First-principles data

* InGaZnO$_{4}$ (amorphous, low density, 5.24 g/cm³), Ga atom (bonded to 4 O; 3.38 Å from the defect) at an O vacancy holding two H (charge 0; as two H on metals; the missing O was bonded to 2 In and 2 Zn; nearest metals Zn at 2.1 Å, In at 2.2 Å, Zn at 2.6 Å, In at 3.2 Å and Ga at 3.4 Å): r²SCAN (remark: not checked against measurements; a learned potential made the glass; includes a lasting rearrangement of the glass; with the core hole its sign may differ) initial-state chemical shift of the Ga 1s binding energy from its mean in the defect-free film 0.22 eV, initial-state contribution to the Ga 1s binding energy shift, referenced to the same atom with no defect present -0.14 eV